Crystal & System & Theory & Remark & C_Q (e²qQ/h) of ¹¹⁵In [MHz] \\
\hline
low-density a-InGaZnO$_4$ (ρ = 4.75 g/cm³) & In atom (bonded to 5 O; 3.12 Å from the defect) at an O vacancy holding two H (charge +2; as one H on metal and a hydroxyl; the missing O was bonded to 1 In and 3 Zn; nearest metals Zn at 1.9 Å, In at 1.9 Å, Zn at 2.0 Å, Zn at 3.1 Å and Zn at 3.2 Å) & LAK on r2SCAN geometries & such values missed their lab check, which had only other elements; a learned potential made the glass & 130 \\